r²SCAN+rVV10 run on α-cristobalite SiO2(101) with 4.9 single silanols per nm², band of the antisymmetric Hf-Cl stretch of Cl bonded to Hf (mixed with the skeletal bend at Hf bonded to two Cl and three O; 2 modes per cell) at the reacting site after the step O-HfCl3* + iPrOH → O-HfCl2(OiPr)* + HCl (earlier: HfCl4 binds at O-H and loses Cl as HCl), 1.6 nm² cell (remark: the product may have lower forms; less sure, as it couples to atoms that were held) finished: contrib. of named motion to band = 49 %